When gas-phase MnF3 fragmenting into MnF2 and atomic fluorine is calculated with B2GP-PLYP-D3(BJ)//ωB97X-D3(BJ) (remark: not checked against measurements), the bond strength (BDE, 0 K) is 2.93 eV.

We ran DFT-r2SCAN on an O atom (neighbours Ga at 1.82 Å (which has 4 O), Ga at 1.86 Å (4 O), Ga at 2.26 Å (6 O); 3.68 Å from the defect) at an O vacancy holding one H (charge +1; as H on metal; the missing O was bonded to 1 In and 2 Zn; nearest metals Zn at 1.8 Å, In at 2.0 Å, Zn at 2.8 Å, Zn at 2.9 Å and Zn at 3.0 Å) in amorphous In-Ga-Zn-O (In:Ga:Zn = 1:1:2) (remark: such values missed their lab check; a learned potential made the glass) and found that its ¹⁷O quadrupole coupling C_Q (eQV_zz/h) is 5.41 MHz and its η (EFG) is 0.55.

When a Ga atom (bonded to 4 O at 1.82 to 1.89 Å) (the lower in coupling of 2 such) in indium gallium oxide (amorphous, 1 In per 1 Ga) (defect-free, quenched sample 1) is calculated with r2SCAN with semicore states (remark: such values missed their lab check; a learned potential made the glass), the nuclear quadrupole coupling constant C_Q of ⁷¹Ga is -14.6 MHz.

We ran binary-encounter-Bethe (BEB) theory on Hartree-Fock orbitals with an ωB97M-V threshold on gaseous Mo(MeCp) (name: (methylcyclopentadienyl)molybdenum) (remark: not checked against measurements; Hartree-Fock's electronic state may differ from DFT's) and found that its maximum total EI cross section is 19.1 Å² and its electron ionization (EI) cross-section peak energy is 69 eV.

When a surface Ru atom (bonded to 9 Ru, and to C of the adsorbate; 1.2 Å below the adsorbate-free surface's top heavy atom; one of 2 alike) beside reacted GaMe3 (split into CH3Ga (on Ru) and 2 × CH3 (on Ru)) on O-precovered Ru(0001) (0.25 ML, hcp sites, 2×2) (coverage 0.99 per nm²) is calculated with PBEsol ΔSCF on r2SCAN+rVV10 geometries (remark: its lab check passed, but had no case like this; other products may be lower), the Ru 3d5/2 BE (vs. E_F, one-point calibration to experiment) is 279.66 eV and the ΔBE(Ru 3d5/2) vs. the substrate peak is -0.33 eV.

We ran PBE0-D3(BJ)//ωB97X-D3(BJ) on the gas-phase dissociative electron attachment e⁻ + AsH2(OtBu) → AsH2 + OtBu⁻ (remark: not checked against measurements) and found that its thermochemical threshold at 0 K is 1.00 eV.

When the dissociation of adsorbed CH3CH2CH2CH2 into adsorbed CH3CH2CH2CH and H on the Ni/Si-terminated NiSi(111) surface is calculated with r2SCAN+rVV10//rev-vdW-DF2 (remark: the same calculation in rev-vdW-DF2 missed its lab check; the barrier may be too low, as DFT didn't follow the whole path), the activation energy (E_a) relative to the adsorbed reactant state is 1.39 eV.

We ran DFT-r2SCAN on a nearest-neighbor H_i–Ge_Al pair in wurtzite AlN (P63mc) (charge 0) (remark: such values missed their lab check, which had only other elements) and found that its Al 2p core-electron binding energy shift ΔCEBE referenced to defect-free bulk (initial-state model, mean of 2 atoms at a distance of 2.2 Å from the defect centre) is 0.05 eV, its Al 2p core-electron binding energy shift ΔCEBE referenced to defect-free bulk (initial-state model, mean of 2 atoms at a distance of 2.7 Å from the defect centre) is 0.14 eV, its Al 2p core-electron binding energy shift ΔCEBE referenced to defect-free bulk (initial-state model, mean of 2 atoms at a distance of 3.3 Å from the defect centre) is -0.01 eV, its Al 2p XPS binding energy shift from the pristine host (initial-state approximation, one atom 3.4 Å away from the defect center) is -0.01 eV, its Al 2p XPS binding energy shift from the pristine host (initial-state approximation, one atom 3.9 Å away from the defect center) is -0.15 eV and its Al 2p XPS binding energy shift from the pristine host (initial-state approximation, one atom 4.4 Å away from the defect center) is -0.18 eV.

When MoO2Cl2 adsorbed on a full inhibitor layer of butanethiol (bound by BuSH + OH* → C4H9S* + H2O; 4.1 per nm²), less one molecule per cell, on W native oxide, modeled as a-WO3 with 4.1 OH/nm² (1.46 nm² cell) is calculated with r2SCAN+rVV10 (remark: not checked against measurements; includes a rearrangement of the surface; one patch of a glass that a learned potential made), the non-dissociative adsorption energy (negative if bound) is -0.89 eV.

We ran B3LYP-D4/C-PCM on the first transition state in the aqueous cleavage of the Si-C bond of Si(OH)2F-CH3 (a cluster model of a low-k organosilicate) by F⁻ (3 further explicit waters, etchant at 1 mol/L, associative path; at this point: Si-F forms) and found that its interatomic distance r(Si-C) for the bond to the departing group is 1.856 angstrom, its modulus of the imaginary frequency ω_i is 151 1/cm, its d(Si–F) of the forming bond is 2.300 angstrom and its entering group–reaction centre–leaving group angle is 83 degrees.

We ran r2SCAN+rVV10 on the reaction Hf(acac)3* + F* → Hf vacancy + HfF(acac)3(g) at a top Hf atom (originally bonded to already come out onto the surface, 6.3 Å from its site, and has 6 F) on fluorinated monoclinic HfO2(-111), with 18.3 F per nm² (in a rebuilt form of the surface, 1.31 nm² cell) (remark: not checked against measurements; crowded by its periodic images; the surface has many rebuilt forms, and lower ones may exist; the surface is metastable, as it has a lower form) and found that its energy cost of releasing the etch product from the surface into the gas phase is 4.43 eV.

We ran rev-vdW-DF2 on solid Cu(C7H10F6NO)2 (C7H10F6NO has SMILES CNC(C)CC([O-])(C(F)(F)F)C(F)(F)F) (molecular crystal, space group P2/c, 2 formula units per primitive cell) and found that its ρ_calc is 1.782 g/cm^3, its unit-cell length along the unique axis is 6.936 angstrom and its lowest Γ-point optical phonon wavenumber is 15 1/cm.

We ran LDA on PBEsol geometries on randomly distributed Pd vacancies in PdSi (Pnma) (6.2 per 100 lattice sites, or 12% of the Pd sites) (remark: a cell changed shape, which a film might not allow) and found that its Fermi-level DOS per atom is 0.28 states/(eV atom).

When hydrogen interstitial (H_i) in amorphous In-Zn oxide with In:Zn = 1:5 is calculated with HSE06 (relaxed in HSE06) (remark: a learned potential made the glass; probably too shallow; leaves out levels buried in the valence band), the SD over sites of the filled KS level of H, q = -1 is 0.21 eV.

When the Σ21 (541)[-111] symmetric tilt grain boundary in CsCl-type IrAl is calculated with LAK + Landauer transport (remark: the same calculation in r2SCAN missed its lab check on pure metals' clean boundaries; may not be converged), the specific resistance (resistance × area) is 10.7 fΩ m², the average electron reflection coefficient is 75.1 % and the Landauer conductance per unit area is 0.07030 ×10¹⁵ S/m².

When the reaction [C5HF6O2]* + Ru(tmm)(CO)3 → [C5HF6O2]Ru(tmm)(CO)2* + CO (Ru(tmm)(CO)3 = tricarbonyl(trimethylenemethane)ruthenium) at a full inhibitor layer of hexafluoroacetylacetone (enol) (bound by Hhfac + NH2* → C5HO2F6* + NH3; 1.7 per nm²), less one molecule per cell, on amorphous Si3N4 with 4.3 NH2 and 4.3 NH per nm² (1.16 nm² cell, gas at 10 Pa) is calculated with transition-state theory on ωB97M-V//r2SCAN+rVV10 (remark: not checked against measurements; its edge-sharing tetrahedra may be unusually reactive; one patch of a glass that a learned potential made; the slab has a lower form; with estimated vibrations), the log10 of net reaction events per site per second at 150 °C, disregarding competing reactions is -13.5, the log10 of net reaction events per site per second at 250 °C, disregarding competing reactions is -11.1 and the log10 of net reaction events per site per second at 350 °C, disregarding competing reactions is -9.4.

When t-phase Hf0.5Zr0.5O2 (P42/nmc) with 6.25% Sc (cation-site basis) and 1.56% compensating O vacancies (O-site basis) (clamped to the polar phase's (111) plane at -1% biaxial strain, in its own lowest orientation, one quasi-random Hf15Zr15Sc2O63 cell) is calculated with r2SCAN+rVV10, the volume per cation is 33.10 Å³ and the mean of the two in-plane normal stresses (positive in tension) is -1.3 GPa.

We ran DFT-r2SCAN on (Gd, Ta) co-doped monoclinic HfO2 (P21/c) with 3.12% Gd and 3.12% Ta on the cation sites (stress-free, one quasi-random Hf30GdTaO64 cell) (remark: not checked against measurements) and found that its relative energy (polar Pca2_1 phase = 0) is -56.3 meV per formula unit.

We ran rev-vdW-DF2 on Ti(CH3CH(CH3)O)(CH3C(CH3)O) adsorbed on Al-terminated γ-TiAl(110) and found that its maximum C-O bond length within the adsorbate is 1.47 angstrom and its maximum Ti-C bond length within the adsorbate is 2.56 angstrom.

When the dissociation of adsorbed NH2 into adsorbed NH and H on the Al/Sc-terminated Al3Sc(111) surface is calculated with harmonic transition-state theory on rev-vdW-DF2 (remark: this method missed its lab check on barriers), the log10(k_1/s⁻¹), forward step, T = 200 °C is 4.5, the log10(k_1/s⁻¹), forward step, T = 300 °C is 6.0, the log10(k_1/s⁻¹), forward step, T = 400 °C is 7.1 and the base-10 logarithm of the per-site reverse rate constant in s⁻¹ at 300 °C and unit coverages is -0.2.

We ran DFT (LDA) on P42/nmc-phase Hf0.5Zr0.5O2 with 3.12% Al and 3.12% Ga cation substitution, compensated by vacancies on 1.56% of the O sites (stress-free, one quasi-random Hf15Zr15AlGaO63 cell) (remark: the same calculation in r2SCAN+rVV10 missed its lab check) and found that its relative energy (polar Pca2_1 phase = 0) is -0.1 meV per formula unit.

We ran DFT-PBEsol on TiO2 (rutile phase, 8-f.u. supercell, 1 Ti replaced with Zr) (stress-free, space group C2/m, the ideal rutile cell's axes a ≤ b, single domain at 0 K and fixed strain) (remark: the same calculation in r2SCAN+rVV10 missed its lab check; undoped rutile TiO2 comes out much too soft) and found that its c-axis relative permittivity between −1 and +1 MV/cm is 250, its field-induced polarization at 1 MV/cm along the c axis is 22.08 μC/cm2 and its stored energy density ∫E dP from 0 to 1 MV/cm along c is 9.94 J/cm³.

We ran PBE0-D3(BJ)//ωB97X-D3(BJ) on gaseous B(GeH3)Cl2 (name: dichloro(germyl)borane) (remark: not checked against measurements) and found that its vertical ionization potential is 10.24 eV, its adiabatic ionization potential is 9.39 eV, its vertical electron affinity is 0.46 eV, its adiabatic electron affinity is 0.87 eV and its vertical detachment energy (VDE) of the anion is 1.51 eV.

When surface decomposition of SiHBr2* to SiBr2* + H* on the Si termination of NbSi2(10-12) is calculated with rev-vdW-DF2 (remark: this method missed its lab check), the activation energy (E_a) relative to the adsorbed reactant state is 0.25 eV.